{"formula": "R-3 Mo3Te4(10-11) on P63mc AlN(11-20)", "xc": "r²SCAN+rVV10", "remark": "this method failed a lab check: work of separation", "ideal work of separation (W_sep) [J m⁻²]": 0.856}
{"formula": "R-3c Fe2O3 (0001) deposited on R-3 MgTiO3 (0001)", "xc": "r²SCAN+rVV10", "ideal work of separation (W_sep) [J m⁻²]": 2.80, "minimum distance across the interface d_min [Å]": 2.10, "interface dipole (ID) [eV]": 0.906}
{"formula": "Fm-3m Rb2SnCl6 (110) deposited on Pm-3m BaSnO3 (110)", "xc": "r²SCAN+rVV10", "ideal work of separation (W_sep) [J m⁻²]": 0.735, "minimum distance across the interface d_min [Å]": 1.99, "interface dipole (ID) [eV]": -0.421}
{"formula": "P42/mnm CrO2 (101) deposited on Pnma Fe3C (010)", "xc": "r²SCAN+rVV10", "ideal work of separation (W_sep) [J m⁻²]": 3.47, "minimum distance across the interface d_min [Å]": 1.97, "Φ(CrO2) − Φ(Fe3C) [eV]": 1.70}